Calculated properties

- reaction Co(EtCp)2(g) + 5 CH3OH(g) → Co(s) + 7 C2H4(g) + 5 HCHO(g): r2SCAN+rVV10//rev-vdW-DF2 (remark: this method missed its lab check, putting depositions too far uphill) reaction energy without zero-point or thermal corrections 8.66 eV, free energy change of the reaction at 200 °C, 1 bar of each gas 3.22 eV, free energy change of the reaction at 300 °C, 1 bar of each gas 2.27 eV, free energy change of the reaction at 400 °C, 1 bar of each gas 1.32 eV
- net reaction W(CO)6(gas) + 4 CH3CH2OH(gas) → W(solid) + 6 CH3CHO(gas) + 2 CO2(gas): r2SCAN+rVV10//rev-vdW-DF2 (remark: this method missed its lab check, putting depositions too far uphill) reaction energy without zero-point or thermal corrections 1.17 eV, free energy change of the reaction at 200 °C, 1 bar of each gas -1.27 eV, free energy change of the reaction at 300 °C, 1 bar of each gas -1.70 eV, free energy change of the reaction at 400 °C, 1 bar of each gas -2.12 eV
- the reaction 9 ZrSi2(s) + Zr(N(CH3)2)3Cp(g) → 7 ZrSi(s) + 11 SiC(s) + 3 ZrN(s) + 23/2 H2(g): rev-vdW-DF2 (remark: this method missed its lab check, putting depositions too far uphill) reaction energy without zero-point or thermal corrections -8.22 eV, free energy change of the reaction at 200 °C, 1 bar of each gas -15.51 eV, free energy change of the reaction at 300 °C, 1 bar of each gas -16.51 eV, free energy change of the reaction at 400 °C, 1 bar of each gas -17.52 eV
- reaction Ru(hfac)2(CO)2(g) + 11 HCHO(g) → Ru(s) + 3 C2H4(g) + 17 CO(g) + 12 HF(g), hfac: hexafluoroacetylacetonate: RPBE//rev-vdW-DF2 (remark: this method missed its lab check, putting depositions too far uphill) reaction energy without zero-point or thermal corrections 0.70 eV, free energy change of the reaction at 200 °C, 1 bar of each gas -15.01 eV, free energy change of the reaction at 300 °C, 1 bar of each gas -18.06 eV, free energy change of the reaction at 400 °C, 1 bar of each gas -21.10 eV
- reaction MoO2(acac)2(g) + 5/6 NH3(g) → Mo(s) + 7/4 Hacac(g) + 5/4 CO(g) + 5/12 N2(g) + 5/4 H2O(g), Hacac: acetylacetone (enol), acac: acetylacetonate: optB88-vdW//rev-vdW-DF2 (remark: this method missed its lab check, putting depositions too far uphill) reaction energy without zero-point or thermal corrections 3.45 eV, free energy change of the reaction at 200 °C, 1 bar of each gas 1.09 eV, free energy change of the reaction at 300 °C, 1 bar of each gas 0.64 eV, free energy change of the reaction at 400 °C, 1 bar of each gas 0.20 eV
- reaction 3/2 Mo2N(s) + MoOCl4(g) → 2 MoCl2(s) + 1/2 MoO2(s) + 3/2 MoN(s): RPBE//rev-vdW-DF2 (remark: this method missed its lab check, putting depositions too far uphill) reaction energy without zero-point or thermal corrections -1.34 eV, free energy change of the reaction at 200 °C, 1 bar of each gas -0.06 eV, free energy change of the reaction at 300 °C, 1 bar of each gas 0.19 eV, free energy change of the reaction at 400 °C, 1 bar of each gas 0.44 eV
- reaction 2 Ni(iPr-amd)2(g) + 4 [Al(CH3)2Cl]2(g) → Ni2Al3(s) + 4 Al(iPr-amd)Cl2(g) + Al(CH3)3(g) + 13 CH3(g), iPr-amd: N,N'-diisopropylacetamidinate: rev-vdW-DF2 (remark: this method missed its lab check, putting depositions too far uphill) reaction energy without zero-point or thermal corrections 16.93 eV, free energy change of the reaction at 200 °C, 1 bar of each gas 7.25 eV, free energy change of the reaction at 300 °C, 1 bar of each gas 5.51 eV, free energy change of the reaction at 400 °C, 1 bar of each gas 3.80 eV
- reaction Ni(iPr-dad)2(g) + 42/5 chd(g) → Ni(s) + 42/5 C6H6(g) + 6 C2H4(g) + 4 HCN(g) + 52/5 H2(g), chd: 1,3-cyclohexadiene, iPr-dad: 1,4-diisopropyl-1,4-diazabutadiene: rev-vdW-DF2 (remark: this method missed its lab check, putting depositions too far uphill) reaction energy without zero-point or thermal corrections 9.63 eV, free energy change of the reaction at 200 °C, 1 bar of each gas -6.27 eV, free energy change of the reaction at 300 °C, 1 bar of each gas -8.97 eV, free energy change of the reaction at 400 °C, 1 bar of each gas -11.70 eV
- the reaction Pt(CH3)3Cp(g) → Pt(s) + 4 C2H2(g) + 3 H2(g): r2SCAN+rVV10//rev-vdW-DF2 (remark: this method missed its lab check, putting depositions too far uphill) reaction energy without zero-point or thermal corrections 9.37 eV, free energy change of the reaction at 200 °C, 1 bar of each gas 4.48 eV, free energy change of the reaction at 300 °C, 1 bar of each gas 3.65 eV, free energy change of the reaction at 400 °C, 1 bar of each gas 2.80 eV
- the reaction MoBr4(g) + 3 SiH3Cl(g) → MoSi2(s) + SiBr4(g) + 3 H2(g) + 3 HCl(g): r2SCAN+rVV10//rev-vdW-DF2 (remark: this method missed its lab check, putting depositions too far uphill) reaction energy without zero-point or thermal corrections -1.38 eV, free energy change of the reaction at 200 °C, 1 bar of each gas -2.73 eV, free energy change of the reaction at 300 °C, 1 bar of each gas -2.99 eV, free energy change of the reaction at 400 °C, 1 bar of each gas -3.25 eV
- reaction Sc(MeCp)3(g) + Si2Cl6(g) → ScSi(s) + 1/2 MeCpH(g) + 5/2 cyclo[C(CH2)CHCHCHCH](g) + SiCl4(g) + 2 HCl(g), MeCpH: 1-methylcyclopentadiene: RPBE//rev-vdW-DF2 (remark: this method missed its lab check, putting depositions too far uphill) reaction energy without zero-point or thermal corrections 5.07 eV, free energy change of the reaction at 200 °C, 1 bar of each gas 1.87 eV, free energy change of the reaction at 300 °C, 1 bar of each gas 1.29 eV, free energy change of the reaction at 400 °C, 1 bar of each gas 0.72 eV
- reaction Ni(CH2CHCH2)Cp(g) + 13 AlH(CH3)2(g) → NiAl3(s) + Al(CH2CHCH2)(CH3)2(g) + AlCp(g) + 8 Al(CH3)3(g) + 13/2 H2(g): r2SCAN+rVV10//rev-vdW-DF2 (remark: this method missed its lab check, putting depositions too far uphill) reaction energy without zero-point or thermal corrections -7.76 eV, free energy change of the reaction at 200 °C, 1 bar of each gas -7.66 eV, free energy change of the reaction at 300 °C, 1 bar of each gas -7.70 eV, free energy change of the reaction at 400 °C, 1 bar of each gas -7.74 eV
- reaction Cu(hfac)(cod)(g) + 13/2 H2O2(g) → Cu(s) + cyclo[CH2CHCHCH2CHCHCHCH](g) + 5 CO2(g) + 5 H2O(g) + 6 HF(g), cod: 1,5-cyclooctadiene, hfac: hexafluoroacetylacetonate: optB88-vdW//rev-vdW-DF2 (remark: this method missed its lab check, putting depositions too far uphill) reaction energy without zero-point or thermal corrections -20.91 eV, free energy change of the reaction at 200 °C, 1 bar of each gas -27.88 eV, free energy change of the reaction at 300 °C, 1 bar of each gas -29.22 eV, free energy change of the reaction at 400 °C, 1 bar of each gas -30.56 eV
- reaction Rh(acac)(cod)(g) + 22 HCOOH(g) → Rh(s) + 35 CO(g) + 41/2 H2(g) + 11 H2O(g), acac: acetylacetonate, cod: 1,5-cyclooctadiene: r2SCAN+rVV10//rev-vdW-DF2 (remark: this method missed its lab check, putting depositions too far uphill) reaction energy without zero-point or thermal corrections 42.74 eV, free energy change of the reaction at 200 °C, 1 bar of each gas 6.89 eV, free energy change of the reaction at 300 °C, 1 bar of each gas 0.71 eV, free energy change of the reaction at 400 °C, 1 bar of each gas -5.48 eV